H-terminated Ge(100)-(2×1) (one H per dimer atom), etch step H(g) → H (on the site's neighbour Ge), with the surface's Ge-Ge parted (the first reaction of H• near the Ge-Ge back bond of (*Ge)2GeH2; once the site has reacted with 1 H2), 1.28 nm² cell by r2SCAN+rVV10 → change in the slab's outward dipole per simulation cell from the unreacted surface to the products before desorption -0.06 e Å
(100)-oriented Si0.5Ge0.5 with a 2×1 surface whose dimer atoms each carry one H, etch step (*Si)GeF3 + HF(g) + H2O(g) → *SiH + GeF4(g) + H2O(g) (HF breaking the last Ge-Si back bond, with H2O as the proton's relay; once the site has reacted with 2 HF), at the Ge that starts bonded to F at 1.73, F at 1.75, F at 1.75 and Si at 2.39 Å, whose 2.39 Å bond breaks, 1.22 nm² cell by r2SCAN+rVV10 (remark: one random arrangement of the alloy) → Δμ⊥ per cell (initial surface → TS, outward positive) 0.25 e Å, Hirshfeld partial charge on the reacting silicon in the transition state 0.01 e, Hirshfeld partial charge on the reacting germanium in the transition state 0.51 e, Hirshfeld partial charge on the reacting fluorine in the transition state -0.20 e, Hirshfeld partial charge on the reacting oxygen in the transition state -0.13 e
GaN(10-10), with one F on each top Ga and one H on each top N, etch step *Ga + *NH + HF(g) + NH3(g) → *Ga-F + *NH-H + NH3(g) (HF splitting its H-F bond over Ga and NH, with NH3 as the proton's relay), 0.99 nm² cell by r2SCAN+rVV10 (remark: the saddle covers only a later part of the step) → Δμ⊥ per cell (initial surface → TS, outward positive) 0.41 e Å
H-covered Si(001)-2×1, strained by −1.5% in its plane, neutral In atom on Si's site, 2.29 nm² cell by r2SCAN+rVV10 → change in the cell's outward dipole (with In in the top atomic layer, from the slab with In in the ninth atomic layer) -0.15 e Å, change in the cell's outward dipole (with In in the second atomic layer, from the slab with In in the ninth atomic layer) -0.03 e Å, change in the cell's outward dipole (with In in the third atomic layer (between the dimer rows), from the slab with In in the ninth atomic layer) -0.10 e Å, change in the cell's outward dipole (with In in the third atomic layer (under a dimer row), from the slab with In in the ninth atomic layer) -0.18 e Å, change in the cell's outward dipole (with In in the fourth atomic layer (between the dimer rows), from the slab with In in the ninth atomic layer) 0.05 e Å, change in the cell's outward dipole (with In in the fourth atomic layer (under a dimer row), from the slab with In in the ninth atomic layer) -0.05 e Å